| Compound | Space group | Case | Functional | Remark | Energy of formation [eV] |
|---|---|---|---|---|---|
| rhombohedral manganese sulfide (MnS) | R3̄m, #166 | neutral vacancy on the S sublattice, 28-atom cell, Mn-rich | RPBE | doubtful: it includes the strain energy of another functional's geometry | 1.3 |
| Hg2PBr | R3m | neutral Br vacancy, 28-atom cell, from the pure elements | GGA-PBE | - | 2.1 |
| cubic CoScTe | P4̄3m, #215 | neutral Te-on-Sc antisite (10-fold site), 24-atom cell, from the pure elements | MACE-MPA-0 (machine-learned potential) | - | -1.9 |
| trigonal AsGaInP | P3m1, #156 | neutral vacancy on the In sublattice (next to 4 As), 36-atom cell, from the pure elements | PET-OMat-S (machine-learned potential) | - | 2.4 |
| trigonal MgO₂Zn | P3m1, #156 | neutral Mg-on-Zn antisite, 36-atom cell, from the pure elements | GGA-PBE | doubtful: it includes the strain energy of another functional's geometry | -2.4 |
| tetragonal Lu₂PbPd₂ | P4/mbm, #127 | neutral vacancy on the Pd sublattice, 30-atom cell, from the pure elements | GGA-PBEsol | doubtful | 1.7 |
| PbSbO2Br | I4mm | neutral Br vacancy, 25-atom cell, from the pure elements | DFT-LDA | doubtful: it includes the strain energy of another functional's geometry | 3.1 |
| GeSi3O8 | C2 | neutral Si vacancy (site 2 of 2), 24-atom cell, from the pure elements | DFT-LDA | - | 15.6 |